Simulation summary

B2 ScCu (space group Pm-3m) by RPBE (remark: not checked against measurements) => total Fermi surface area, summed over both spins 30.6 Å⁻², Fermi velocity averaged over the Fermi surface 5.17 ×10⁵ m/s, DOS at E_F 0.679 states/(eV atom)
cubic Y2O3 (space group Ia-3), interstitial Cu by G0W0 from r2SCAN + r2SCAN relaxation energies (remark: a lower state may be missing; less sure for a partly filled d or f shell; the carriers may be the host's own; the host's gap may be too narrow; not converged with the cell's size; not checked against measurements) => (2+/+) CTL above the VBM 1.45 eV
gaseous IrF(NH2)⁺, triplet, cation of: amidofluoroiridium by B2GP-PLYP-D3(BJ)//ωB97X-D3(BJ) (remark: the singlet is spin-contaminated, so the true gap is probably about twice this; spin-contaminated) => triplet-to-singlet electronic energy change -0.01 eV
H interstitial near the amorphous Al2O3/amorphous InGa3Zn2O8 interface, 0.9 Å into the amorphous InGa3Zn2O8 from interface 1, bonded to 1 O at charge +1, bonded to 1 Ga + 1 Zn at charge -1 by HSE (remark: one site in one model; shallow levels aren't counted) => most stable charge state over the full E_F range of the a-InGa3Zn2O8 bandgap 1 e